Simulation summary

compound; space group; theory; (ρλ)_max (worst transport axis) [×10⁻¹⁶ Ω m²]; transport spin polarisation [%]
Ca5Al3; #140; r2SCAN meta-GGA; 39.0; 14